Calculated properties

Q: What does transition-state theory on HSE06-D3(BJ)//r2SCAN+rVV10 give for the reaction O-WF5* + H2O2 → O-WF4(OOH)* + HF (co-reactant's ligand exchange; following O-H* + WF6 → O-WF5* + HF; the grafted W is bonded to one O of the surface) on hydroxylated (101) surface of α-cristobalite SiO2, 4.9 OH nm⁻², all single silanols (surface cell area 1.63 nm²) (remark: r2SCAN+rVV10 missed its lab check on barriers; a lower path may exist; the products lie above the transition state)?
A: The log10 of the number of barrier crossings per second per free site from the gas at 1 Torr, 100 °C is -4.7, the log10 of the number of barrier crossings per second per free site from the gas at 1 Torr, 200 °C is -3.9, the log10 of the number of barrier crossings per second per free site from the gas at 1 Torr, 300 °C is -3.4, the log10 of the number of barrier crossings per second per free site from the gas at 1 Torr, 400 °C is -3.0, the log10 of the surface reaction rate constant in s⁻¹, starting from the adsorbed state, at 100 °C is -2.2 and the log10 of the surface reaction rate constant in s⁻¹, starting from the adsorbed state, at 200 °C is 0.5.

Task: estimate the transition-state theory on HSE06-D3(BJ)//r2SCAN+rVV10 with a ωB97M-V cluster correction result for the etch step (*Si)2(*SiF)SiF + HF(g) → (*Si)2SiF2 + *SiHF (HF breaking the Si-Si dimer bond; biaxially strained by -2%) on F-terminated Si(100)-(2×1) (one F per dimer atom) (1.14 nm² supercell) (remark: r2SCAN+rVV10 missed its lab check on barriers).
Answer: decadic logarithm of the barrier-crossing frequency per vacant site in s⁻¹ from the gas at 1 Torr and 25 °C -18.7, decadic logarithm of the barrier-crossing frequency per vacant site in s⁻¹ from the gas at 1 Torr and 250 °C -9.4, decadic logarithm of the barrier-crossing frequency per vacant site in s⁻¹ from the gas at 1 Torr and 600 °C -4.4, log10 k (k in s⁻¹, reaction from the adsorbed state, 25 °C) -13.9, log10 k (k in s⁻¹, reaction from the adsorbed state, 250 °C) -2.7 and log10 k (k in s⁻¹, reaction from the adsorbed state, 600 °C) 3.3